First-principles data

PdFe (space group R$\bar{3}$m)
functional: PBEsol
remark: doubtful
ρ$_{0λ}$ averaged over transport directions: 8.092 10⁻¹⁶ Ω m²
bulk resistivity × MFP, basal plane: 6.870 10⁻¹⁶ Ω m²